Computed values

Q: What does r²SCAN give for orthorhombic MgZnSn4O10 [Amm2]?
A: The volume is 13.1 Å³ per atom.

Task: estimate the GGA-PBEsol result for rhombohedral Zn2Sn2C3 [R3m] (on the lattice of Cd2Sn2C3).
Answer: computed band gap 0.00 eV

Task: estimate the optB88-vdW result for rhombohedral NaNbN2 [R-3m] (+2% uniaxial strain along [1-100]).
Answer: energy relative to the unstrained cell 5.393 meV/atom and uniaxial stress, positive in tension 7.091 GPa

Task: estimate the GGA-PBE result for hexagonal Os [P63/mmc].
Answer: resistivity times mean free path, ρλ (in the basal plane) 6.487 10⁻¹⁶ Ω m² and resistivity times mean free path, ρλ (along c) 4.383 10⁻¹⁶ Ω m²

Q: What does GGA-PBEsol give for cubic SrZrO3 [Pm-3m] (at 6 GPa)?
A: The lattice constant a is 4.087 Å, the density is 5.517 g/cm³, the mean distance to the nearest neighbour is 2.213 Å and the mean distance from the Sr site to its 12 nearest neighbours is 2.890 Å.
Experiment gives SrZrO3 (cubic perovskite, Pm-3m) at ambient pressure a = 4.154 Å. Experiment gives SrZrO3 (cubic, Pm-3m) at ambient pressure a density of 5.48 g/cm³ (theoretical (X-ray) density).

Task: estimate the PBE+D3(BJ) result for hexagonal ordered In0.5Al0.5Sb [P-6m2].
Answer: density of states within about 0.2 eV of the Fermi level 0.660 states/eV per atom and mean Fermi velocity 5.673 10⁵ m/s

Q: What does HSE06@PBE give for orthorhombic ordered Cd0.375Zn0.625O [Amm2] (on the lattice of Mg3Zn5O8)?
A: The computed smallest direct gap is 1.873 eV.

Task: estimate the SevenNet-0 (machine-learned potential) result for rhombohedral Zn2SnGeO6 [R3] (+3% biaxial strain in the (10-10) plane).
Answer: energy relative to the unstrained cell 16.59 meV/atom and mean in-plane stress, positive in tension 7.926 GPa

Task: estimate the GGA-PBEsol result for trigonal Ti5NbN6 [P-3m1] (+1.5% uniaxial strain along [1-100]).
Answer: volume 9.6 Å³ per atom

Task: estimate the MACE-MPA-0 (machine-learned potential) result for trigonal Ge2Ga2Se5 [P-3m1] (remark: doubtful: it includes the strain energy of another functional's geometry).
Answer: formation energy -0.35 eV per atom

Task: estimate the RPBE result for W3MnCo4P4 [Pm] (+1.6% biaxial strain in the (010) plane).
Answer: net magnetic moment 0.33 μB per atom

Q: What does MACE-MPA-0 (machine-learned potential) give for CaCNi3 [Pm-3m]?
A: The lowest optical phonon at the zone centre (negative if imaginary) is -82.67 cm⁻¹.

Task: estimate the PET-OMAD-S (machine-learned potential) result for tetragonal MgCu2Te2 [P-4m2] (remark: without LO-TO splitting).
Answer: highest zone-center phonon frequency 254 cm⁻¹

Q: What does PW91 give for Fe2Pt3 [R-3m] (spins ferromagnetic)?
A: The net magnetic moment is 1.13 μB per atom.

Task: estimate the GGA-PBEsol result for tetragonal Fe2CoCu [P4/mmm].
Answer: density of states within about 0.4 eV of the Fermi level 0.863 states/eV per atom, spin polarisation near the Fermi level -23.54 %, largest spin moment on one atom 2.483 μB and energy relative to the Pmmm order -8.732 meV/atom

Task: estimate the optB86b-vdW result for trigonal TaNbC [P-3m1].
Answer: volume 13.9 Å³ per atom

Q: What does GGA-PBE give for B2 TiRu [Pm-3m] (at 4.5 GPa) (remark: without LO-TO splitting)?
A: The highest zone-center phonon frequency is 228 cm⁻¹.

Q: What does GGA-PBE give for tetragonal Ga2Cu [P4/mmm]?
A: The density is 6.548 g/cm³, the mean distance to the nearest neighbour is 2.557 Å, the lattice constant a is 4.200 Å, the lattice constant c is 2.919 Å and the mean distance from the Ga site to its 4 nearest neighbours is 2.557 Å.
As measured, Ga2Cu (P4/mmm) has a = 2.83, c = 5.839 Å (θ, tetragonal).

Q: What does TPSS give for monoclinic ordered Sn0.5Si0.5O2 [Pc] (+1% biaxial strain in the (001) plane) (remark: doubtful)?
A: The hole mass (harmonic mean over directions) is 4.246 m_e.

Q: What does GGA-PBEsol give for monoclinic ordered GaAs0.75Sb0.25 [Cm]?
A: The formation energy is -0.24 eV per atom.

Q: What does r²SCAN give for Sc2PCl [Fmmm]?
A: The volume is 20.4 Å³ per atom.

Task: estimate the SevenNet-l3i5 (machine-learned potential) result for rhombohedral AlNbCSi [R3m] (remark: doubtful: it relaxed to a cell whose proportions differ from the given one's by over 8%).
Answer: volume 13.2 Å³ per atom

Q: What does GGA-PBEsol give for rhombohedral Hf3V2N5 [R-3m] (+3% biaxial strain in the (0001) plane, other dimensions held)?
A: The mean distance to the nearest neighbour is 2.196 Å, the shortest distance from N to its first shell of neighbours is 2.156 Å and the longest distance from N to its first shell of neighbours is 2.298 Å.

Q: What does LDA give for cubic LiCuAl2 [Fm-3m]?
A: The density of states within about 0.2 eV of the Fermi level is 0.221 states/eV per atom and the mean Fermi velocity is 8.899 10⁵ m/s.